First-principles data

When the reaction MoH((CH3)3CN)2Cl* → Mo((CH3)3CN)2Cl* + H* on Mo(110) is calculated with rev-vdW-DF2, the d_TS(Mo-H), breaking bond is 2.54 Å, the abs(ν_imag) at the TS, rigid slab is 424 cm-1, the q_ads(TS), net Bader charge is -2.18 e and the zero-point energy correction to the forward activation energy is -0.06 eV.
We ran rev-vdW-DF2 on the reaction MoH(Cp)* → Mo(Cp)* + H* on Mo/N-terminated β-Mo2N(001) and found that its d_TS(Mo-H), breaking bond is 2.90 Å, its abs(ν_imag) at the TS, rigid slab is 326 cm-1, its q_ads(TS), net Bader charge is -0.10 e and its zero-point energy correction to the forward activation energy is -0.04 eV.
When the dissociation of adsorbed MoH into adsorbed Mo and H on Si-terminated hexagonal MoSi2(10-11) is calculated with rev-vdW-DF2 (remark: the barrier may be too low, as DFT didn't follow the whole path), the d_TS(Mo-H), breaking bond is 2.59 Å, the abs(ν_imag) at the TS, rigid slab is 483 cm-1, the q_ads(TS), net Bader charge is -0.26 e and the zero-point energy correction to the forward activation energy is -0.04 eV.
We ran rev-vdW-DF2 on the reaction MoH2Cp2* + H* → MoHCp2* + H2* on Si-terminated Mo3Si(110) and found that its d_TS(Mo-H), breaking bond is 2.02 Å, its H–H distance at the transition state (forming bond) is 1.26 Å, its abs(ν_imag) at the TS, rigid slab is 607 cm-1, its q_ads(TS), net Bader charge is -0.38 e and its zero-point energy correction to the forward activation energy is -0.07 eV.